Computed values

Within GGA-PBEsol, the band of the antisymmetric Ga-C stretch of CH3 bonded to Ga (2 modes per cell) at the reacting site after the step Hf-O-H* + GaMe3 → Hf-O-GaMe2* + CH4 (earlier: HfCl4 binds at O-H and loses Cl as HCl, then H2O replaces the grafted group's Cl with OH, releasing HCl (three times)) on α-cristobalite SiO2(101) with 4.9 single silanols per nm² (1.6 nm² cell) (remark: not checked against measurements; the product may have lower forms; less sure, as it couples to atoms that were held) is found to have an infrared intensity (per cell, field normal to the surface) of 8.6 km/mol.

Ti at an interstitial site (Ti_i) in zinc-blende ZnS was studied in HSE (remark: a lower state may be missing; less sure for a partly filled d or f shell; a charge may not be stable; the host's gap may be too narrow; this method missed its lab check), where its transition level above valence band (+4/+3) equals 0.06 eV and its transition level below conduction band (+4/+3) equals 3.32 eV.

the oxygen vacancy near the interface of a HfO2/SiO2 bilayer on (001)-oriented Si0.75Ge0.25 strained to the lattice parameter of Si (1.3 Å inside the amorphous SiO2 layer from interface 1, the top (001) Si0.75Ge0.25 face, 2 Si neighbours bonded) was studied in HSE (remark: one site in one model; not converged with the cell's size; this method missed its lab check), where its effective correlation energy U (charge +1) equals -1.36 eV.

An ordered monolayer of the sulfonic acid C10H5F17O3S (R-SO3H → RSO3* + H*, R = 1H,1H,2H,2H-perfluorodecyl, H* on a surface anion) on α-Al2O3 (surface orientation (1-102), no adsorbates) (grafting density 3.08 molecules/nm², 3 per simulation cell) was studied in optB88-vdW on rev-vdW-DF2 geometries (remark: not checked against measurements), where its reaction energy per molecule (from the uncoated surface and the gas, negative if favourable) equals -4.53 eV.

Mg on Ga's site next to Zn on Ga's site in wurtzite GaN (P63mc) (charge 0, spin 1, about Cs symmetry, nucleus: Ga with 4 N at 1.94 to 1.95 Å, 4.91 Å from the atom with the most spin, mean of 2 alike) was studied in DD-PBE0 on HSE06 geometries (remark: probably depends on the cell's size), where its net spin on the atom (in its Voronoi cell) equals 0.001 electrons.

the attack of HF in water that breaks the Si-Si bond of SiF3-Si(SiH3)2GeH3 (a model cluster for SiGe) (associative pathway, 3 additional explicit waters, etchant concentration 1 mol/L) was studied in LC-ωPBE-D3(BJ)/SMD//B3LYP-D4 (remark: this method missed its lab check; the change with temperature is unreliable; B3LYP-D4 and ωB97M-V disagree, so the saddle may be misplaced), where its log10 of the Eyring rate per bond in s⁻¹ (80 °C, 1 mol/L of etchant) equals -4.7.

An O atom (bonded to 2 Si at 1.59 to 1.66 Å with an angle of 152°; 3.5 Å from the defect's centre; 0.7 Å into the Si from the interface) at P on Si's site with added H (charge +2; 2.7 Å into the Si from the interface) in a stack of Si(001) with an overlayer of SiO2 was studied in PBEsol ΔSCF on HSE06 geometries (remark: atoms' shifts narrowly missed their lab check; one small model of the interface), where its core-level O 1s binding-energy shift (relative to the same atom without the defect) equals 1.15 eV, its initial-state part of the O 1s shift (relative to the same atom without the defect) equals 1.18 eV and its final-state (screening) part of the O 1s shift (relative to the same atom without the defect) equals -0.03 eV.

Within r²SCAN+rVV10, t-phase Hf0.25Zr0.75O2 (P42/nmc) with 12.5% La (cation-site basis) and 3.12% compensating O vacancies (O-site basis) (zero stress, one Zr21Hf7La4O62 special quasirandom structure (SQS)) (remark: the tetragonal cell is distorted, and is tetragonal only on average) is found to have an effective coordination number of O of 3.3 and a mean bond length of O of 2.167 Å.

Within r²SCAN, an In atom (bonded to 6 O; 3.71 Å from the defect) at an O vacancy (charge +2; the missing O was bonded to 3 In; nearest metals In at 2.3 Å, In at 2.7 Å, In at 2.8 Å, Zn at 2.9 Å and Zn at 3.0 Å) in amorphous In-Zn mixed oxide with a molar In-to-Zn ratio of 2:1 (remark: not checked against measurements; a learned potential made the glass; includes a lasting rearrangement of the glass; without the cell's charged background, about 0.2 eV higher per unit of positive charge; with the core hole its sign may differ) is found to have an initial-state In 1s binding-energy shift (relative to its element's mean in the defect-free film) of -0.11 eV and an initial-state In 1s binding-energy shift (relative to the same atom without the defect) of 0.23 eV.

Within harmonic transition-state theory on RPBE//rev-vdW-DF2, the reaction CH3CH2OH* → CH3CH2O* + H* on Rh(111) precovered with 3.0 CH2CHCH2 per nm² (1.01 nm² cell) is found to have a log10 of the backward rate constant in s⁻¹ (300 °C, per site at unit coverages) of 7.9.

Within LAK on r²SCAN geometries, an O atom (bonded to 2 In and 1 Zn; 1.70 Å from the defect) at interstitial H (charge -1; as a hydroxyl; nearest metals Ga at 2.3 Å, Zn at 2.4 Å, In at 2.9 Å, Zn at 3.1 Å and In at 3.3 Å) in non-crystalline In–Ga–Zn oxide with [In]:[Ga]:[Zn] = 2:1:2 (remark: such values missed their lab check; a learned potential made the glass; the structure isn't a minimum in HSE06; metals trap two of the electrons, and in HSE06 such forms are almost never as stable as charge +1; includes a lasting rearrangement of the glass; the sign means little, as η is near 1) is found to have a quadrupole coupling C_Q of ¹⁷O of 3.66 MHz.

Within PBEsol ΔSCF on r²SCAN geometries, the vacancy–Mg complex (VCu–MgCu) in cuprite (cuprous oxide) (charge 0, atom: Mg with 4 O at 1.99 to 2.00 Å, part of the defect) (remark: such values missed their lab check, which had only other elements; the frozen core may make Mg's shifts 10 to 20% too large) is found to have a core-level Mg 2p binding-energy shift (relative to Mg on Cu's site at charge +1) of -0.80 eV.

Within DD-r²SCAN, Se on Si's site next to Sn on Si's site in diamond cubic Si (Fd-3m) (net spin 0 μB at charge +2 and 1 μB at charge +1) is found to have a mass-weighted displacement ΔQ between the charge states (+2/+1) of 0.83 amu^½ Å and a largest displacement of an atom between the charge states (+2/+1) of 0.05 Å.

Substitutional Sn on the Zn site (SnZn) in cubic ordered Mg0.125Zn0.875Se (F-43m) (ordered alloy, Wyckoff position 4b coordinated by 4 Se atoms at 2.47 Å on average, using elemental reservoirs) was studied in r²SCAN with HSE06 band edges (remark: not checked against measurements), where its formation energy with Fermi level in mid gap equals 1.95 eV and its most stable charge with Fermi level in mid gap equals 1 e.

Within rev-vdW-DF2//r²SCAN+rVV10, InMe3 adsorbed on AlN(0001), with OH on three in four of the top Al atoms and H2O on the rest (undissociated, 1.00 molecules/nm²) (remark: not checked against measurements; the slab has an unscreened polarization field; the surface is metastable, as it has a lower form; a bond of the surface opens) is found to have an adsorption energy (negative if bound) of -0.78 eV.

Within RPBE, In at the Σ11 (113)[1-10] symmetric tilt grain boundary in bcc Mo (Γ = 1/0.99 atoms/nm²) (remark: only its sign in r2SCAN was checked against measurements) is found to have a Rice-Wang change in the work of separation per solute atom (negative if embrittling) (solute left where the cleavage finds it) of -0.85 eV.

Within HSE06 on r²SCAN geometries, an In atom (bonded to 4 O at 2.03 to 2.13 Å) in amorphous In-Ga mixed oxide with a molar In-to-Ga ratio of 2:1 (no defects, quench #7) (remark: such values missed their lab check, which had only other elements; a learned potential made the glass) is found to have a quadrupole coupling C_Q of ¹¹⁵In of -175 MHz.

The band of the C-C stretch of CH3 bonded to C (mixed with the rock of CH3 bonded to C; the higher in wavenumber of 2 such; one mode per cell) at the reacting site after the step AlMe2(OiPr) → AlMe(OiPr)* + Me* on bare Ru(0001) (1.0 nm² cell) was studied in GGA-PBEsol (remark: the product may have lower forms), where its mean length of the stretching bonds equals 1.514 Å.

a single Hf_Ni substitutional defect in the first atomic layer of ferromagnetic Ni(111) was studied in BEEF-vdW on rescaled rev-vdW-DF2 geometries (remark: the same calculation in rev-vdW-DF2 missed its lab check on pure metals), where its substitution energy (Hf taken from solid Hf, Ni returned to ferromagnetic solid Ni) equals -1.37 eV and its segregation energy (from the like site 4.0 Å deep, negative if this site is favored) equals -0.23 eV.

The H–Y complex (H_i–Y_La) in A-lanthanum oxide (charge 0, spin 1/2, about Cs symmetry, nucleus: H with 6 O at 2.45 to 2.56 Å and 6 La at 2.72 to 2.77 Å, part of the defect and with the most spin) was studied in r²SCAN on HSE06 geometries (remark: this charge is never the stable one), where its isotropic ¹H hyperfine coupling a equals 1127 MHz, its axial ¹H hyperfine coupling b (A∥ = a + 2b) equals 2.37 MHz and its net spin on the atom (in its Voronoi cell) equals 0.613 electrons.

Within r²SCAN on HSE06 geometries, the Li–Cu complex (LiZn–CuZn) in zinc oxide (ZnO) (charge 0, spin 1, about Cs symmetry, nucleus: Li with 4 O at 1.93 to 2.17 Å, part of the defect, 3.19 Å from the atom with the most spin) is found to have an isotropic ⁷Li hyperfine coupling a of -0.36 MHz, an axial ⁷Li hyperfine coupling b (A∥ = a + 2b) of 0.78 MHz, a quadrupole coupling eQVzz/h of ⁷Li of -0.16 MHz and a net spin on the atom (in its Voronoi cell) of 0.002 electrons.

Within HSE06 on r²SCAN geometries, a Zn atom (bonded to 4 O at 1.96 to 2.08 Å) in amorphous Ga-Zn mixed oxide with a molar Ga-to-Zn ratio of 1:2 (no defects, quench #4) (remark: such values missed their lab check; a learned potential made the glass; the sign means little, as η is near 1) is found to have a quadrupole coupling C_Q of ⁶⁷Zn of -23.6 MHz.

Within harmonic transition-state theory on RPBE//rev-vdW-DF2, the surface reaction Si2H6* ⟶ SiH3SiH2* + H* over Si-terminated MnP-type RhSi (011) (b < a < c) bearing 12.6 Si per nm² of precoverage (in-plane cell area 1.58 nm²) (remark: the search may have missed a lower arrangement of the layer; the reactant is unbound in this method, so this means little) is found to have a log10 of the forward rate constant in s⁻¹ (200 °C) of 8.1, a log10 of the forward rate constant in s⁻¹ (300 °C) of 8.7 and a log10 of the forward rate constant in s⁻¹ (400 °C) of 9.1.

A Zn atom (with a share of the trapped electrons; neighbours O at 1.99, 2.00 and 2.17 Å; nearest metal Ga at 2.44 Å; 1.78 Å from the defect) at an O vacancy holding one H (charge -1; as H on metal; the missing O was bonded to 1 Ga and 3 Zn; nearest metals Ga at 1.6 Å, Zn at 1.8 Å, Zn at 2.1 Å, Zn at 2.7 Å and Ga at 3.2 Å) in amorphous Ga-Zn mixed oxide with a molar Ga-to-Zn ratio of 1:5 was studied in r²SCAN (remark: not checked against measurements; a learned potential made the glass; metals trap two of the electrons, and in HSE06 such forms are almost never as stable as charge +1; without the cell's charged background, about 0.2 eV higher per unit of positive charge; with the core hole its sign may differ), where its initial-state Zn 1s binding-energy shift (relative to its element's mean in the defect-free film) equals 0.56 eV and its initial-state Zn 1s binding-energy shift (relative to the same atom without the defect) equals 0.73 eV.

An O atom (bonded to 2 In and 2 Ga; to 3 In and 1 Ga without the defect; 2.70 Å from the defect) at interstitial H (charge -1; as H on metal; nearest metals In at 1.8 Å, In at 2.1 Å, Ga at 2.7 Å, In at 3.2 Å and Ga at 3.4 Å) in amorphous In-Ga mixed oxide with a molar In-to-Ga ratio of 1:1 was studied in HSE06 on r²SCAN geometries (remark: such values missed their lab check; a learned potential made the glass; usually not the lowest form at this charge; includes a lasting rearrangement of the glass), where its quadrupole coupling C_Q of ¹⁷O equals 2.70 MHz.

Within r²SCAN+rVV10, HfO2, tetragonal, S.G. P42/nmc, cation sites 3.12% Y and 3.12% P (zero stress, one Hf30YPO64 special quasirandom structure (SQS)) (remark: the tetragonal cell is distorted, and is tetragonal only on average) is found to have an effective coordination number of O of 3.2 and a mean bond length of O of 2.095 Å.

Within HSE06 on r²SCAN geometries, an O atom (bonded to 3 Zn at 1.86 to 1.93 Å) in non-crystalline In–Ga–Zn oxide with [In]:[Ga]:[Zn] = 1:3:6 (no defects, quench #8) (remark: such values missed their lab check; a learned potential made the glass) is found to have a quadrupole coupling C_Q of ¹⁷O of 4.42 MHz.

The O–Ti complex (O_i–Ti_Zr) in baddeleyite (zirconia) (charge +1, spin 1/2, about C1 symmetry, nucleus: Zr with 8 O at 2.10 to 2.37 Å, 2.2 Å from the atom with the most spin) was studied in r²SCAN on HSE06 geometries (remark: the isotropic part lacks core polarization; in a test radical the isotropic part was over 25% off the all-electron value), where its axial ⁹¹Zr hyperfine coupling b (A∥ = a + 2b) equals -0.28 MHz.

Nb on Si's site in β-Si3N4 (P63/m) was studied in HSE (remark: less sure for a partly filled d or f shell; a charge may not be stable; the host's gap may be too narrow; this method missed its lab check), where its transition level above valence band (-1/-2) equals 5.14 eV, its transition level below conduction band (-1/-2) equals 0.62 eV, its transition level above valence band (-2/-3) equals 5.18 eV and its transition level below conduction band (-2/-3) equals 0.58 eV.

Within DD-PBE0 on r²SCAN geometries, an extra Sc atom in amorphous hydrogenated SiC (SiC:H) containing 42% H (q = 0, average of the lowest-energy sites of the cells) (remark: not checked against measurements; the glass is a bond-switching model; charge or spin leaves the guest in some cells) is found to have a solution energy (against a free Sc atom) of -3.15 eV.

Within PBEsol with spin–orbit coupling + Landauer transport, the H impurity in a Σ5(001) twist boundary of FCC Ir (at interstitial sites, 2.71 atoms nm⁻² of solute) (remark: the same calculation in r2SCAN missed its lab check on pure metals' clean boundaries; may not be converged) is found to have a specific resistance added to the clean boundary's of 0.026 fΩ m², a specific resistance of 0.638 fΩ m², a mean electron reflection probability of 55.1 % and a Landauer conductance per area of 0.8633 ×10¹⁵ S/m².

Within DLPNO-CCSD(T)/CBS//B3LYP-D4 plus ωB97M-V/SMD solvation with no outer waters and a literature proton hydration energy, the H⁺-releasing reaction of aqueous [Ag(C3H2O4)(H2O)2]⁻ to [Ag(C3H2O4)(OH)]²⁻ + H2O + H⁺ (ligand, in any protonation state: malonate) (remark: the same calculation in ωB97M-V/SMD missed its lab check; the method's mean absolute error on like measurements is 4.4 log units) is found to have a pKa at 25 °C of 11.3.